1. P$_{7}$Ru$_{12}$Sc$_{2}$ in #174: r2SCAN meta-GGA interband part of Im ε(ω) at a photon energy of 0.5 eV 38, interband part of Im ε(ω) at a photon energy of 0.75 eV 40, interband part of Im ε(ω) at a photon energy of 1 eV 30, interband part of Im ε(ω) at a photon energy of 1.25 eV 32, interband part of Im ε(ω) at a photon energy of 1.5 eV 30, interband part of Im ε(ω) at a photon energy of 2 eV 25
2. C$_{16}$H$_{18}$N$_{2}$O$_{9}$ in #1: r2SCAN+rVV10 shifted to the HSE06 gap direct optical absorption onset E$_{onset}$ at 1 μm⁻¹ 4.43 eV, computed onset–gap separation (E$_{onset}$ − E$_{gap}$) 0.79 eV, direct optical absorption onset E$_{onset}$ at 10 μm⁻¹ 4.58 eV, α at 589 nm (direct transitions only) 0.00 per μm, theoretical maximum power conversion efficiency of a 0.5 μm thick solar cell from direct absorption 0.0 %
3. Ga$_{5}$OsU in #123: r2SCAN meta-GGA per-atom electron population of the occupied Ga(4s) states 1.0, DOS-weighted average of E − E$_{F}$ over occupied Ga 4s states -6.28 eV, per-atom electron population of the occupied Ga(4p) states 1.8, DOS-weighted average of E − E$_{F}$ over occupied Ga 4p states -3.26 eV
4. N$_{5}$Nd$_{4}$Pr in #79: r2SCAN meta-GGA atomic volume 17.3 Å3/atom